DFT results

Compound  Space group  Case  Theory  Work function φ [eV]
Ti3Ru4Zn (10-11) surface  R-3m, no. 166  top layer half a plane of Zn, then Ru  r²SCAN  4.17